Calculated properties

According to HSE06, PbBa2P2 (P-4m2, tetragonal) has a calculated energy band gap of 0.17 eV. At the HSE06@PBE level, ZnCdSi2O6 (R3, rhombohedral) (+3% strain applied along the [1-100] axis) shows a calculated energy band gap of 4.71 eV. At the GW (G₀W₀@PBEsol) level, 3R-WS2 (R3m) (-3% biaxial strain in the (0001) plane) shows a calculated energy band gap of 1.38 eV. Experiment gives unstrained WS2 (3R, R3m) an optical gap of 2.07 eV. According to GW (G₀W₀@LDA), YSeH (P-6m2, hexagonal) ((0001)-plane biaxial strain: +0.5%) has a calculated energy band gap of 2.23 eV. According to r²SCAN, Ge2InSb3Se8 (C222) has a calculated energy band gap of 0.00 eV. At the HSE06@PBE level, sodium indate (NaInO2) (R-3m, rhombohedral) shows a calculated energy band gap of 2.22 eV. When NaInO2 (layered structure) is measured, the band gap is 3.9 eV. At the r²SCAN level, Al2CoW (P4/mmm, tetragonal) shows a calculated energy band gap of 0.00 eV. According to r2SCAN+rVV10, ZrTiCo2Bi2 (P-4m2) (on the lattice of ZrTiCo2Sb2) has a calculated energy band gap of 1.09 eV. At the GW (G₀W₀@PBE) level, zinc-blende SiGe shows a calculated energy band gap of 1.05 eV. In experiments on Si0.5Ge0.5 (alloy, amorphous), the optical gap is 1.45 eV (film, hydrogenated a-Si,Ge:H, about 50 at.% Ge, glow discharge, Tauc plot). According to PBE, CuCd2GaS4 (I-42m) (-1.2% biaxial strain in the (100) plane) has a calculated energy band gap of 0.54 eV. At the rVV10 level, Sn4TaS10 (P-3m1, trigonal) (+1.6% strain along [1-100], no Poisson relaxation) shows a calculated energy band gap of 0.00 eV. According to PBEsol, Cd4SSeTe2 (Pm, monoclinic) (under an applied pressure of 2 GPa) (remark: doubtful: the gap is so narrow that the bands may be crossed or inverted) has a calculated energy band gap of 0.05 eV.